DFT results

Formula  Space group  Theory  Volume [Å³ per atom]
PbLuAgF6  P-3  PBE0  14.0
Ag2CdZn  Fm-3m  r2SCAN  17.2
CuCoF6  C2/c  r2SCAN+U  11.0
Zr2GaN  P63/mmc  PBE  16.3